Computed values

hydroxylated m-ZrO2(-111) with 2.3 terminal OH, 2.3 bridging OH and 2.3 adsorbed H2O per nm², band of the bend of OH bonded to Zr (3 modes per cell), slab model with a cell area of 1.3 nm²; DFT (PBEsol) (remark: not checked against measurements); infrared intensity per cell for polarization perpendicular to the surface: 100 km/mol